Calculated properties

* Fe (110)/scheelite-structured SrMoO<sub>4</sub> (112) interface: r²SCAN+rVV10 (remark: this method failed a lab check: a work of adhesion's change between two substrates) W<sub>sep</sub> 1.11 J m⁻², W<sub>ad</sub> (capped at 2γ_metal) 1.11 J m⁻², equilibrium contact angle 128 deg
* Cs (100) deposited on CuAl (001), lattice match 2: r²SCAN+rVV10 W<sub>sep</sub> 1.11 J m⁻², minimum distance across the interface d<sub>min</sub> 3.31 angstrom, CPD -2.42 eV
* P-3m1 Ge2Sb2Te5(0001) on C2221 Y3TaO7(110): r²SCAN+rVV10 W<sub>sep</sub> 0.398 J m⁻², minimum distance across the interface d<sub>min</sub> 2.80 angstrom, interface dipole Δ -0.194 eV
* R-3c Al2O3(0001) on P-3m1 La2O2S(0001): r²SCAN+rVV10 W<sub>sep</sub> 1.74 J m⁻², minimum distance across the interface d<sub>min</sub> 1.80 angstrom, interface dipole Δ 0.556 eV
* junction between Sn<sub>0.0625</sub>Ge<sub>0.9375</sub> and Ge<sub>0.375</sub>Si<sub>0.625</sub>, strained to Ge (001): HSE06 + spin-orbit coupling conduction band offset E<sub>c</sub>(second layer) − E<sub>c</sub>(first layer) -0.419 eV, valence band offset E<sub>v</sub>(first layer) − E<sub>v</sub>(second layer) 0.476 eV, theoretical band gap E<sub>g</sub> of the first layer 0.546 eV, theoretical band gap E<sub>g</sub> of the second layer 0.602 eV
* NaCl (100)/Ba<sub>2</sub>ZnO<sub>3</sub> (001) heterointerface: r²SCAN+rVV10 with HSE06 band edges valence band offset E<sub>v</sub>(film) − E<sub>v</sub>(substrate) -1.63 eV, conduction band offset E<sub>c</sub>(film) − E<sub>c</sub>(substrate) 0.591 eV
* ZrSiO<sub>4</sub> (100) deposited on CuInO<sub>2</sub> (01-12): r²SCAN+rVV10 W<sub>sep</sub> 1.39 J m⁻², minimum distance across the interface d<sub>min</sub> 2.16 angstrom, interface dipole Δ 0.973 eV
* R-3m PdCoO2(0001) on Ia-3 In2O3(100), fit 2: r²SCAN+rVV10 minimum distance across the interface d<sub>min</sub> 2.00 angstrom
* RuZn intermetallic (space group Pm-3m): r2SCAN meta-GGA ρ 10.23 g/cc, E<sub>coh</sub> per atom 3.78 eV per atom, total density of states (TDOS) at E<sub>F</sub> 0.678 per eV per atom
* KLaO<sub>2</sub> (0001) deposited on Sr<sub>2</sub>SnS<sub>4</sub> (010): r²SCAN+rVV10 W<sub>sep</sub> 0.997 J m⁻², minimum distance across the interface d<sub>min</sub> 2.44 angstrom, interface dipole Δ -2.04 eV
* CaS (100) deposited on Cu<sub>2</sub>CdGeSe<sub>4</sub> (001): r²SCAN+rVV10 W<sub>sep</sub> 0.677 J m⁻², minimum distance across the interface d<sub>min</sub> 2.27 angstrom, interface dipole Δ -0.835 eV
* tetragonal GeO<sub>2</sub> (110)/MgSiAs<sub>2</sub> (101) heterointerface: r²SCAN+rVV10 with HSE06 band edges valence band offset E<sub>v</sub>(film) − E<sub>v</sub>(substrate) -3.04 eV, conduction band offset E<sub>c</sub>(film) − E<sub>c</sub>(substrate) -1.04 eV
* Mg<sub>3</sub>Ca gate on a-HfSiO<sub>4</sub>: r2SCAN meta-GGA (remark: a learned potential made the glass) Φ<sub>m</sub> of the separated electrode 2.85 eV
* LiSi<sub>2</sub>N<sub>3</sub> (space group P6<sub>1</sub>): r2SCAN meta-GGA ΔE<sub>f</sub> -1.26 eV per atom
* P21/m MoTe2(001) on P42/mnm ZnF2(100): r²SCAN+rVV10 (remark: this method failed a lab check: work of separation) W<sub>sep</sub> 0.268 J m⁻²
* MnFe<sub>4</sub>CoRh<sub>2</sub> intermetallic (space group P4mm), compare: elements: GGA-PBEsol volume V from the PBE functional revised for solids (PBEsol) 12.09 A^3/atom, formation energy calculated with the PBEsol functional 0.044 eV per atom, PBEsol max. site moment 3.04 Bohr magnetons
* SnF<sub>4</sub> (001) deposited on CuInSe<sub>2</sub> (110): r²SCAN+rVV10 W<sub>sep</sub> 0.387 J m⁻², minimum distance across the interface d<sub>min</sub> 2.29 angstrom, interface dipole Δ 1.85 eV
* CuBeAlSi<sub>2</sub>S<sub>7</sub> (space group P3<sub>1</sub>): r2SCAN meta-GGA r2SCAN electronic dielectric constant 4.75
* AlAs (110)/BeS (110) heterointerface: r²SCAN+rVV10 with HSE06 band edges valence band offset E<sub>v</sub>(film) − E<sub>v</sub>(substrate) 1.69 eV, conduction band offset E<sub>c</sub>(film) − E<sub>c</sub>(substrate) -0.406 eV
* HfO<sub>2</sub> (010) (Pbca) deposited on ZnGa<sub>2</sub>S<sub>4</sub> (100): r²SCAN+rVV10 W<sub>sep</sub> 1.06 J m⁻², minimum distance across the interface d<sub>min</sub> 1.99 angstrom, interface dipole Δ -1.57 eV
* P63/mmc Ti(0001) on P63/mmc LiNbO2(0001): r²SCAN+rVV10 (remark: this method failed a lab check: work of separation) W<sub>sep</sub> 0.922 J m⁻²
* Fm-3m SrSe(100) on Pnma BaCeO3(010): r²SCAN+rVV10 with HSE06 band edges valence band offset E<sub>v</sub>(film) − E<sub>v</sub>(substrate) 1.66 eV, conduction band offset E<sub>c</sub>(film) − E<sub>c</sub>(substrate) 0.703 eV
* rhombohedral MoS<sub>2</sub> (0001)/AgYTe<sub>2</sub> (100) heterointerface: r²SCAN+rVV10 with HSE06 band edges valence band offset E<sub>v</sub>(film) − E<sub>v</sub>(substrate) 0.215 eV, conduction band offset E<sub>c</sub>(film) − E<sub>c</sub>(substrate) 0.189 eV
* BiOBr/WSi<sub>2</sub>N<sub>4</sub> vdW heterojunction: r²SCAN+rVV10 areal binding energy 15.8 meV/Å², separation between the two sheets 3.39 angstrom, interface dipole Δ 0.0268 eV